Computed values

MnGe₄Te₅ (No. 79) | HISS (remark: not the ground state) | theoretical VBM–CBM gap: 0.55 eV
molybdenum sulfide (MoS₃) (No. 62), +2.4% isotropic strain within the (001) plane | r²SCAN+rVV10 | direction-averaged hole mass mh (harmonic mean): 1.146 m_0 | energy relative to the unstrained structure: 4.912 meV per atom | mean in-plane stress (negative in compression): 1.441 GPa
intermetallic WCo₂ (No. 12), 3 GPa | HSE06 hybrid DFT | volume: 11.6 Å³/atom
zinc sulfide (ZnS) (No. 156), +1% isotropic strain within the (10-10) plane | DFT (PBEsol) | electron band mass: 0.17 m_0 [experiment: unstrained ZnS (phase not stated): electron mass 0.28 m_e (300 K)]